Calculated properties

TiAu2 [I4/mmm], substitutional Ta impurity at the Ti site, substitution level 1/9
functional: PBEsol+DMFT
largest long-lived d-shell local moment in the paramagnetic state: 0.463 μB
max. instantaneous d moment: 1.696 μB